DFT results

rhombohedral perovskite potassium metaniobate, under 2 GPa pressure | r2SCAN+rVV10 (remark: doubtful) | hole mass (harmonic mean over directions) 1.464 m_e
indium monophosphide | revPBE | hole mass (harmonic mean over directions) 0.087 m_e; vs experimental value: hole mass = 0.4 m_e (298 K)
YGaN₂ (P3m1), biaxially strained by -2.25% in the (112̄0) plane, cell otherwise fixed | mBJ (remark: doubtful) | hole mass (harmonic mean over directions) 2.425 m_e
GaAl₂AsSb₂ (Cm) | r²SCAN | hole mass (harmonic mean over directions) 0.183 m_e
ordered Rb₀.₇₅K₀.₂₅I (Pm3̄m) | GGA-PBEsol | hole mass (harmonic mean over directions) 1.034 m_e | shear modulus (Hill average) 5.44 GPa | Young's modulus (Hill average) 14.06 GPa | highest zone-centre vibration of the computed cell 82.82 cm⁻¹ | energy of mixing from KI and RbI in the Fm-3m structure 4.007 meV/atom | Poisson's ratio (Hill average) 0.293
ordered Na₀.₇₅Li₀.₂₅Br (Pm3̄m) | PW91 | hole mass (harmonic mean over directions) 0.964 m_e
Sr₂ZnN₂ (I4/mmm), +2.25% (001) biaxial strain | TASK (remark: doubtful) | hole mass (harmonic mean over directions) 0.974 m_e
zinc monoselenide, -0.75% (001) biaxial strain | GGA-PBE | hole mass (harmonic mean over directions) 0.222 m_e | energy relative to the unstrained cell 0.751 meV/atom | mean in-plane stress, positive in tension -0.568 GPa; vs experimental value: unstrained ZnSe (F-43m): hole mass = 0.6 m_e (density-of-states)
cubic caesium silver antimony chloride | GGA-PBEsol | hole mass (harmonic mean over directions) 0.366 m_e
BeZnSe₂ (R3m) | GGA-PBE | hole mass (harmonic mean over directions) 0.337 m_e
tetragonal perovskite lead(II) titanate, under 10 GPa pressure | GGA-PBE | hole mass (harmonic mean over directions) 0.441 m_e
InAl2Sb3 (I-4m2) | r2SCAN+D3(BJ) | hole mass (harmonic mean over directions) 0.160 m_e